With DFT (PBEsol), we obtain for CdBe3SeTe3 (Pmm2) an E_form of -0.40 eV/atom.
Calculations on ScNbO4 (P-4m2) with DFT (PBEsol) yield an E_form of -3.06 eV/atom.
Calculations on GaAlAs2 (Ima2) with DFT-LDA (remark: doubtful: it includes the strain energy of another functional's geometry) yield an E_form of -0.39 eV/atom.
With TPSS, we obtain for Y2ScInN4 (R-3m) (remark: doubtful: it includes the strain energy of another functional's geometry) an E_form of -1.33 eV/atom.
Calculations on cubic SrRuO3 (Pm-3m) with DFT-LDA (remark: doubtful: it includes the strain energy of another functional's geometry) yield an E_form of -2.35 eV/atom.
With DFT (r2SCAN), we obtain for SnWO5 (Amm2) (remark: doubtful: it includes the strain energy of another functional's geometry) an E_form of -1.93 eV/atom.
With PET-OMat-S (machine-learned potential), we obtain for Pb5SSe2Te2 (R3m) an E_form of -0.49 eV/atom.
With DFT (PBEsol), we obtain for NbWAl10 (P312) an E_form of -0.19 eV/atom.